tetragonal Sc$_{5}$Bi$_{4}$Se (I4/mmm), (110) face | r2SCAN+rVV10 | work function 3.95 eV
cubic MgHfCu$_{4}$ (F$\bar{4}$3m), (100) face | r2SCAN | work function 4.04 eV
NdPd2Si (Pnma, orthorhombic), (101) surface plane | r2SCAN | work function 2.89 eV
tetragonal Nb$_{3}$Mo (P4/mmm), (101) face | r2SCAN | work function 4.05 eV
orthorhombic VWO$_{4}$ (Pbcn), (110) face | r2SCAN | work function 4.79 eV
ScIn (P4/mmm), (110) surface | r2SCAN+rVV10 | work function 3.89 eV
orthorhombic TaV (Cmmm), (110) face | r2SCAN | work function 4.38 eV
trigonal NiAgSn$_{2}$ (P$\bar{3}$m1), (0001) face, without spin polarization | r2SCAN+rVV10 | work function 4.11 eV
InTe2 (Cmcm), (021) surface | r2SCAN+rVV10 | work function 5.23 eV
orthorhombic HoRh$_{4}$Si$_{2}$ (Pnma), (102) face | r2SCAN | work function 3.79 eV
orthorhombic BaAg$_{4}$Ga$_{2}$ (Cmmm), (131) face | r2SCAN | work function 3.45 eV
orthorhombic LuPt$_{2}$Si (Pnma), (201) face | r2SCAN | work function 4.28 eV
NiRhSn4 (P4/mmm), (112) surface, no spin | r2SCAN | work function 4.53 eV
SrMg8Al4 (I4/mmm), (112) surface | r2SCAN | work function 3.59 eV
hexagonal Zr$_{5}$PdSb$_{3}$ (P6$_{3}$/mcm), (10$\bar{1}$0) face | r2SCAN | work function 4.06 eV
B2 IrAl, (210) face | r2SCAN | work function 4.60 eV
orthorhombic ThWSi$_{2}$ (Pnma), (001) face | r2SCAN+rVV10 | work function 4.03 eV
rhombohedral MnVTe$_{3}$ (R$\bar{3}$), (2$\bar{1}$$\bar{1}$3) face | r2SCAN+rVV10 | work function 5.07 eV
orthorhombic CeMgSn (Pnma), (001) face | PBEsol | work function 2.89 eV
hexagonal Zr$_{5}$Sn$_{4}$ (P6$_{3}$/mcm), (30$\bar{3}$4) face | r2SCAN | work function 4.07 eV
trigonal Sr$_{2}$PdSn$_{6}$ (P$\bar{3}$m1), (10$\bar{1}$0) face | r2SCAN | work function 3.16 eV
hexagonal Ru$_{2}$B$_{3}$ (P6$_{3}$/mmc), (10$\bar{1}$0) face | r2SCAN | work function 5.02 eV
orthorhombic NbV$_{3}$C$_{2}$ (Imma), (001) face | r2SCAN | work function 3.37 eV
hexagonal Nb$_{5}$Si$_{3}$B (P6$_{3}$/mcm), (11$\bar{2}$2) face | PBEsol | work function 4.26 eV